{"formula": "gaseous GaCl3(AsH3)", "case": "name: (arsine)trichlorogallium", "xc": "binary-encounter-Bethe (BEB) theory on G0W0 levels//ωB97X-D3(BJ)", "remark": "not checked against measurements", "σ_ion (total, electron impact, 100 eV) [Å²]": 17.1, "σ_ion (total, electron impact, 200 eV) [Å²]": 13.3, "σ_ion (total, electron impact, 500 eV) [Å²]": 7.86, "σ_ion (total, electron impact, 1000 eV) [Å²]": 4.82}